Calculated properties

We ran harmonic transition-state theory on RPBE//rev-vdW-DF2 on the elementary step Si2H6* → SiH3SiH2* + H* on the F-precovered (5.1 per nm²) Si-terminated IrSi(011) surface, axes b < a < c (1.57 nm² surface supercell) (remark: any barrier to entering the layer is left out) and found that its log10 of the reactive sticking coefficient at 300 °C, neglecting site blocking by the layer is -8.5.